Simulation summary

PET-OMAD-S (machine-learned potential) gives MgAg5Ga6 (C2/m) a formation energy per atom of -0.1 eV/atom.